[ωB97M-V/SMD//B3LYP-D4 with 12 explicit outer waters plus a DLPNO-CCSD(T) correction found without them] deprotonation of [ScF3(H2O)3] to [ScF3(OH)(H2O)2]⁻ and H⁺ in aqueous solution (remark: the same calculation in ωB97M-V/SMD missed its lab check; the method's mean absolute error on like measurements is 1.9 log units): acid ionization constant (pK_a) at 25 °C = 7.6
[r2SCAN] amorphous GaZnO_x (Ga/Zn = 1/2), Ga atom (bonded to 4 O; 3.05 Å from the defect) at an O vacancy (charge +2; the missing O was bonded to 1 Ga and 3 Zn; nearest metals Zn at 2.5 Å, Zn at 2.7 Å, Zn at 2.8 Å, Zn at 2.9 Å and Ga at 3.0 Å) (remark: such values missed their lab check; a learned potential made the glass; includes a lasting rearrangement of the glass): nuclear quadrupole coupling constant C_Q of ⁷¹Ga = 18.0 MHz, EFG asymmetry parameter η = 0.43
[LDA] Si-doped antipolar orthorhombic Pbca Hf0.25Zr0.75O2 with 3.12% of the cation sites occupied by Si, relaxed lattice parameters and positions (zero stress), one Zr24Hf7SiO64 SQS, no configurational averaging (remark: not checked against measurements): shortest edge length of the pseudo-cubic unit cell = 4.967 Å, intermediate-length cell edge in the pseudocubic setting = 5.021 Å, long-axis lattice parameter of the pseudocubic cell = 5.186 Å
[RPBE//r2SCAN+rVV10] partially F-exchanged GaN(10-10) (4.1 OH per nm² replaced by F), originally with one OH on each top Ga and one H on each top N, surface area of 0.99 nm² per cell: shift of the vacuum level from the unmodified surface, relative to the potential deep in the slab = 0.98 eV
[r2SCAN] rhombohedral BaTiO3, Ca on the Ba site: Q_Bader(Ca), q = +2 = 1.65 e, Q_Bader(Ca), q = 0 = 1.65 e
[r2SCAN] 4H-SiC in P63mc, Al on Si's site next to Si on C's site, on the quasi-cubic site of C and the quasi-cubic site of Si, net spin 0 μB at charge +1 and 1 μB at charge 0: ΔQ (+1/0) = 1.55 amu^½ Å, largest atom displacement on changing charge state, +1/0 = 0.23 Å
[DD-RSH-CAM] rock-salt PbSe in Fm-3m, Li on Pb's site (remark: this method missed its lab check): most positive stable charge state = 0.00 e, lowest value of q among the stable charge states = -1 e
[PBEsol on HSE06 geometries] HfO2/SiO2 bilayer on (001) silicon, interstitial H (charge 0; spin moment 1 μB; 1.4 Å into the amorphous SiO2 from the Si/SiO2 interface at the channel's upper face; nearest its centre are H at 0.0 Å, Si at 1.5 Å and O at 2.5 Å) in a stack (remark: atoms' shifts narrowly missed their lab check; one small model of the interface): defect-induced initial-state Si 2p core-level shift for one atom 1.5 Å from the defect center = -0.16 eV, defect-induced initial-state O 1s binding-energy shift averaged over 2 atoms 2.5 Å from the defect center = -0.01 eV, defect-induced initial-state Si 2p core-level shift for one atom 3.0 Å from the defect center = -0.05 eV, defect-induced initial-state Si 2p core-level shift for one atom 3.1 Å from the defect center = 0.06 eV, defect-induced initial-state O 1s core-level shift for one atom 3.2 Å from the defect center = 0.01 eV, defect-induced initial-state Si 2p core-level shift for one atom 3.5 Å from the defect center = 0.01 eV
[r2SCAN on HSE06 geometries] monoclinic ZrO2, Ba on the Zr site, charge -1, spin 1/2, about C1 symmetry, nucleus: O with 2 Zr at 2.01 to 2.08 Å, 1 O at 2.05 Å and 1 Ba at 2.46 Å, 2.05 Å from the atom with the most spin (remark: this charge is never the stable one): electric quadrupole interaction constant eQV_zz/h of O-17 = -6.32 MHz, Voronoi atomic spin population ρ = 0.431 electrons
[DD-r2SCAN] diamond cubic Si, Au substitutional next to a S substitutional, total magnetic moment 2 μB for q = +1 and 1 μB for q = 0 (remark: the spin is unsure; from an extrapolated curve; such barriers missed their lab check, and real ones can be far lower): classical barrier for electron capture at charge state +1 (configuration-coordinate diagram) = 0.45 eV, classical barrier to hole trapping by the defect in charge state 0, from configuration-coordinate curves = 0.21 eV
[RPBE//r2SCAN+rVV10] hydroxylated α-Al2O3(0001), with 15.3 bridging OH per nm², reaction O-AlMe2* + O3 → O-AlMe(CH2-OOOH)* (oxidant's insertion; following O-H* + AlMe3 → O-AlMe2* + CH4; the grafted Al is bonded to one O and one OH of the surface), 1.37 nm² cell (remark: not checked against measurements; a higher saddle may lie on the way; one determinant describes ozone poorly; other bonds change too): activation energy of the reverse step, largest rise from a minimum to a saddle = 2.20 eV
[r2SCAN+rVV10//rev-vdW-DF2] decomposition of adsorbed cyclo[CH2CH2CHCHCH] to adsorbed cyclopentadiene and adsorbed H on Ir(100) (remark: not checked against measurements): ΔE of reaction with adsorbates at infinite separation = -0.92 eV
[ωB97X-D3(BJ)] formation of RhH(Me-amd)(SH)(CO) from Rh(Me-amd)(CO) and H2S by gas-phase oxidative addition, Me-amd: N,N'-dimethylacetamidinate: Hirshfeld charge of Rh in the first reactant = 0.21 e, reacting S-H bond distance in reactant 2 = 1.34 Å, Mayer bond order in reactant 2 of the S–H bond involved in the reaction = 0.99, Hirshfeld atomic charge q(S) in the second reactant = -0.13 e
[r2SCAN molecular dynamics] initially clean Al(111) with 14.5 O atoms added per nm², recoil ejection of O from the surface, primary knock-on atom O in the topmost position, 3 O–Al bonds to the slab, directed along the normal toward vacuum, 0.83 nm² cell, 0 K (remark: not checked against measurements): estimated final outward KE of ejected O following a recoil of 11.43 eV = 1.11 eV, estimated final outward KE of ejected O following a recoil of 12.44 eV = 2.34 eV
[r2SCAN] Cu in Fm-3m, #225, pair of substitutional vanadium (replacing copper) and interstitial carbon atoms, cell with 108 lattice sites, defect–defect distance 1.83 Å, 4 bridging host atoms, C 5-fold coordinated to Cu: minimum C-Cu distance = 1.93 Å
[r2SCAN+rVV10] hydrogenated amorphous silicon carbide (SiC:H) with 42% H (modelled as Si40C44H60), reaction Si-CH3 + CH3OH → Si-OCH3 + CH4 of one molecule with one Si-CH3 bond, at one 1.88 Å bond picked as typical, with the attacked Si bonded to 4 C, and the leaving C to 3 H and 1 Si at angles of 106°, 108° and 120° to the bond, in the product (remark: the glass is a bond-switching model): separation between the Si under attack and the incoming molecule's O = 1.66 Å